Calculated properties

| formula | space group | theory | result |
|---|---|---|---|
| CsRbO2 | Pmmn | r2SCAN meta-GGA | static εr 7 |
| monoclinic Li2CeBr4Cl2 | #12 | r²SCAN+rVV10 | V/N 27 Å³ per atom |